r2SCAN run on B4MgTc in #65 finished: atomic volume = 9.5 Å^3/atom
r2SCAN run on Cu5Ir3 in #166 finished: calculated VBM–CBM gap = 0.00 eV
r2SCAN+U run on Li2V3O5 in P41 finished: formation energy from the elements = -2.42 eV/atom
r2SCAN run on Ba5Ru2O10 in P63/mmc finished: magnetization M = 0.00 μ_B/atom
r2SCAN run on TaSb2 (tantalum diantimonide) in #12 finished: compression modulus = 109 GPa [experiment: bulk modulus 131.2 GPa (monoclinic, third-order Birch-Murnaghan fit, high-pressure synchrotron XRD)]
r2SCAN run on BMo3 in #10 finished: atomic volume = 13.0 Å^3/atom
rev-vdW-DF2 run on Ge2SeS in P21/m finished: formation energy from the elements = -0.28 eV/atom
PBEsol run on CaCoMgNi3 in #160 finished: compression modulus = 119 GPa
r2SCAN+rVV10 run on AlHgSb3Si in #20 finished: magnetization M = 0.00 μ_B/atom
r2SCAN run on MnScTi2 in #12 finished: formation energy from the elements = -0.01 eV/atom
r2SCAN run on HfIn in Cmcm, no spin finished: atomic volume = 21.9 Å^3/atom
r2SCAN+DMFT at 600 K run on cubic perovskite SrFeO3 in Pm-3m, double counting: following, bands: r2scan, kelvin: 600 finished: percentage of magnetic-ion-derived states at the poorer edge of the DMFT gap Eg, reported as 0 if Eg is zero or set by a wide band = 0.00 %
r2SCAN+rVV10 run on B3CaHfLaN6 in #2 finished: magnetization M = 0.00 μ_B/atom
r2SCAN run on B2BeC2 in #9 finished: magnetization M = 0.00 μ_B/atom
r2SCAN run on Ba2Sc2Te5 in C2/m finished: formation energy from the elements = -1.69 eV/atom
r2SCAN+rVV10 run on Cu2Ni4Se5 in #194 finished: formation energy from the elements = -0.25 eV/atom